According to HISS, B2 AlCo (remark: doubtful) has a mean density of states in a window of roughly ±0.4 eV centred on EF of 0.220 states/eV per atom and a maximum phonon frequency at Γ (simulation cell) of 421.3 cm^-1.
According to r2SCAN meta-GGA, tetragonal intermetallic ZrIr2Ga in I4/mmm has a mean density of states in a window of roughly ±0.4 eV centred on EF of 0.241 states/eV per atom and a maximum phonon frequency at Γ (simulation cell) of 274.0 cm^-1.
At the r2SCAN+rVV10 level, tetragonal perovskite NbO3Sr in I4/mcm shows a mean density of states in a window of roughly ±0.4 eV centred on EF of 0.258 states/eV per atom.
At the DFT (PBEsol) level, Ag3AuIn8 in Pm-3m shows a mean density of states in a window of roughly ±0.4 eV centred on EF of 0.355 states/eV per atom, a maximum phonon frequency at Γ (simulation cell) of 152.8 cm^-1 and an enthalpy of mixing ΔH_mix from the Fm-3m end members AuIn2 and AgIn2 of 0.642 meV/atom.
At the HSE06 hybrid DFT level, cubic intermetallic Zn3PdCu4 in Im-3m shows a mean density of states in a window of roughly ±0.4 eV centred on EF of 0.244 states/eV per atom and a maximum phonon frequency at Γ (simulation cell) of 235.4 cm^-1.
At the TPSS level, Nb5Si in Cmmm shows a mean density of states in a window of roughly ±0.4 eV centred on EF of 0.875 states/eV per atom.
According to r2SCAN+rVV10, hexagonal TiPdSi (titanium palladium silicide) in P-6m2 has a mean density of states in a window of roughly ±0.4 eV centred on EF of 0.531 states/eV per atom, a directionally averaged bare plasma frequency of 3.863 eV, an unscreened plasma energy in the basal plane of 2.773 eV, an intraband plasma frequency ωp (E ∥ c) of 5.421 eV, an orientationally averaged ρλ figure of merit of 15.93 10⁻¹⁶ Ω m² and a (ρλ)_ab of 28.51 10⁻¹⁶ Ω m².
According to PBEsol+SOC, rhombohedral intermetallic CrIr3 in R-3m has a mean density of states in a window of roughly ±0.4 eV centred on EF of 0.797 states/eV per atom, a maximum local spin moment of 1.661 Bohr magnetons and a largest magnitude of the atomic orbital moment μL of 0.046 Bohr magnetons.